| Crystal | Space group | System | Functional | Remark | Pressure derivative of the migration enthalpy, ∂H_m/∂p, for hops along c [Å³] | Vineyard prefactor of the jump rate, c-axis hop [THz] | Modulus of the saddle-point imaginary phonon frequency for c-axis migration [THz] |
|---|---|---|---|---|---|---|---|
| orthorhombic Ni2Si | Pnma, No. 62 | Si interstitial | r2SCAN | not checked against measurements; its lowest form is Si on Ni's site plus Ni interstitial | 1.1 | 42 | 2.0 |